Compound & Space group & System & Functional & Result \\
\hline
corundum (Al₂O₃) & - & pair made of N incorporated on the O sublattice and Cl incorporated on the O sublattice, charge +1, spin 1/2, about C1 symmetry & DD-PBE0 on HSE06 geometries & total spin population on the Al atoms 0.03 electrons; total spin population on the Cl atoms 0.05 electrons; total spin population on the N atoms 0.83 electrons; total spin population on the O atoms 0.09 electrons \\
wurtzite AlN & P6₃mc, No. 186 & Mn incorporated on the Al sublattice, charge -1, spin 5/2, about C3v symmetry & HSE06 & total spin population on the Al atoms 0.13 electrons; total spin population on the Mn atoms 4.53 electrons; total spin population on the N atoms 0.34 electrons \\